First-principles data

Q: What does r²SCAN+D3(BJ)-ATM give for a VWAsP(010) slab (space group Pmn2₁, #31) (11.4-Å-thick slab)?
A: The work function is 4.85 eV.

Task: estimate the BLYP result for Ti₃Sn (space group Pm-3m, #221).
Answer: density of electronic states g(E) within roughly 0.4 eV on either side of the Fermi level 1.550 states/eV per atom

Q: What does vdW-DF-cx give for As substituting for Sn (As(Sn)) (site 3 of 3) in AuCuSn₂ (space group P-1, #2) (sublattice concentration 1/12) (remark: doubtful: it includes the strain energy of another functional's geometry)?
A: The substitutional energy is 0.52 eV.

Q: What does DFT (r2SCAN) give for TiNbSe4 (space group C2/m) (remark: doubtful: it includes the strain energy of another functional's geometry)?
A: The heat of formation is -0.87 eV per atom.

Q: What does HSE06@PBE give for an InAlPAs(100) slab (space group Pmn2₁, #31) (10.2-Å-thick slab)?
A: The theoretical electronic band gap is 1.74 eV.

Task: estimate the hybrid DFT (HSE06) result for K₂NaAu₃C₆ (space group C2/m, #12).
Answer: theoretical electronic band gap 2.40 eV

Q: What does hybrid DFT (HSE06) give for a neutral In interstitial in Li2AgInCl6 (space group R3) (30-atom cell, from the pure elements) (remark: doubtful: it includes the strain energy of another functional's geometry)?
A: The formation energy E_f is 1.76 eV.

Task: estimate the r²SCAN+SOC result for a neutral Si-on-Pd antisite defect (Si(Pd)) in La₂PdSi₃ (space group Fmmm, #69) (pure-element reservoirs, 24-atom supercell) (remark: doubtful: it includes the strain energy of another functional's geometry).
Answer: formation energy E_f 1.38 eV

Task: estimate the DFT-PBEsol result for P substituting for Cu (P(Cu)) (4-fold site) in paramelaconite (Cu₄O₃) (sublattice concentration 1/16) (remark: doubtful).
Answer: substitutional energy -1.27 eV

Q: What does DFT (LDA) give for V substituting for Bi in Bi4Si3O12 (space group I-43d) (1 in 8)?
A: The net spin magnetic moment per cell is 1.999 μB and the largest single-site spin moment (m_max) is 1.752 μB.

Task: estimate the DFT (r2SCAN) result for Sb substituting for Hg (Sb(Hg)) (site 1 of 2) in MgHg₂Zn₂Te₅ (space group R3m, #160) (sublattice concentration 1/8).
Answer: unit cell dimension a 4.495 Å, unit-cell edge length c 56.21 Å, average of the 4 shortest interatomic distances from the doping site 3.038 Å and per-atom volume change ΔV/V_0 1.528 %

Q: What does DFT (r2SCAN) give for Ga substituting for Zn (Ga(Zn)) (next to 6 Cu and 8 Zn) in Cu₄Zn₃ (space group I4/mmm, #139) (sublattice concentration 1/15)?
A: The substitutional energy is 0.11 eV.

Task: estimate the HSE06+D3 result for a sheet of ScBr3 (space group R-3) (4 layers) (remark: doubtful: the cell may not be fully relaxed).
Answer: theoretical electronic band gap 4.42 eV
Experiment gives bulk ScBr3 (R-3) an optical gap of 3.5 eV (p to d band edge, approximate, optical absorption).

Task: estimate the HSE12s result for Cu substituting for Co (Cu(Co)) (site 5 of 6) in Co₆PdNi (space group P3m1, #156) (doped with 4.17% copper) (remark: doubtful: the cells may be in different spin or electronic states, so their differences needn't come from the stated change).
Answer: density of electronic states g(E) within roughly 0.4 eV on either side of the Fermi level 0.237 states/eV per atom, degree of spin polarisation around E_F -14.68 %, net spin magnetic moment per cell 53.69 μB and largest single-site spin moment (m_max) 2.428 μB

Task: estimate the hybrid DFT (HSE06) result for Ga₃Al₄N₇ (space group C2/m, #12).
Answer: theoretical widest band gap in the vicinity of the Fermi level 3.555 eV and theoretical E_LUMO − E_HOMO 3.555 eV

Task: estimate the DFT (r2SCAN) result for Ca substituting for Sn (Ca(Sn)) in cubic perovskite BaSnO₃ (sublattice concentration 1/8) (remark: doubtful).
Answer: net spin magnetic moment per cell 2 μB

Task: estimate the rev-vdW-DF2 result for AuCu₂InS₄ (space group I-42m, #121) (remark: doubtful: the average over energy may be far from the value at the Fermi level itself, and can even change the other way).
Answer: density of electronic states g(E) within roughly 0.4 eV on either side of the Fermi level 0.583 states/eV per atom

Q: What does MS1 give for the (010) surface of Hg2ZnSeTe2 (space group Cm) (6.6 Å film) (remark: doubtful: it includes the strain energy of another functional's geometry)?
A: The E_surf is 0.18 J m⁻².

Task: estimate the BEEF-vdW result for a neutral Zr-on-Pt antisite (next to 4 Pt, 7 Zn and 1 Zr) in ZrPt6Zn5 (space group C2/m) (36-atom cell).
Answer: density of electronic states g(E) within roughly 0.4 eV on either side of the Fermi level 0.326 states/eV per atom

Task: estimate the HSE12 result for TaIr (space group Pmma, #51).
Answer: density of electronic states g(E) within roughly 0.4 eV on either side of the Fermi level 0.572 states/eV per atom

Task: estimate the HSE12s result for a Sr₂CoCuP₂(11-20) slab (space group P-6m2, #187) (5.9-Å-thick slab).
Answer: theoretical electronic band gap 0.83 eV

Q: What does DFT-PBEsol give for Pb₅SSe₄ (space group I4/m, #87)?
A: The min. optical phonon freq. at Γ (imag. as negative) is 22.01 cm⁻¹.

Task: estimate the HSEsol result for ZnS₂C₂O₆F₆ (space group R-3, #148).
Answer: theoretical electronic band gap 8.06 eV

Q: What does DFT-PBEsol give for Cr₄N (space group Fdd2, #43)?
A: The heat of formation is -0.22 eV per atom.

Task: estimate the HSE06+D3(BJ) result for a neutral Hf vacancy (V(Hf)) (next to 4 Se and 2 Te) in HfSeTe (space group Cm, #8) (calculated in a cell of 27 atoms).
Answer: density of electronic states g(E) within roughly 0.4 eV on either side of the Fermi level 0.314 states/eV per atom

Q: What does r²SCAN+D3(BJ)-ATM give for the (11-20) surface of Na2TiTeO6 (space group R-3) (8.1 Å film)?
A: The electron affinity is 4.73 eV.

Task: estimate the DFT (r2SCAN) result for Sc₄TaNb₃O₁₆ (space group C2, #5).
Answer: heat of formation -3.42 eV per atom

Q: What does hybrid DFT (HSE06) give for Sb substituting for Hg (Sb(Hg)) in HgGaAlS₃Se (space group P1, #1) (sublattice concentration 1/5)?
A: The theoretical E_LUMO − E_HOMO is 1.044 eV, the net spin magnetic moment per cell is 1 μB and the largest single-site spin moment (m_max) is 0.318 μB.

Task: estimate the SOGGA result for ZnN₆ (space group C2, #5).
Answer: theoretical electronic band gap 3.39 eV

Task: estimate the MACE-MPA-0 (machine-learned potential) result for a MgNi₂Al(110) slab (space group P4/mmm, #123) (8.1-Å-thick slab).
Answer: E_surf 1.38 J m⁻²

Q: What does DFT (r2SCAN) give for an orthorhombic WP₂(100) slab (6.3-Å-thick slab)?
A: The work function is 5.03 eV.

Task: estimate the DFT-PBEsol result for the (001) surface of Ba2Se3 (space group P-1) (13.0 Å film).
Answer: E_surf 0.27 J m⁻²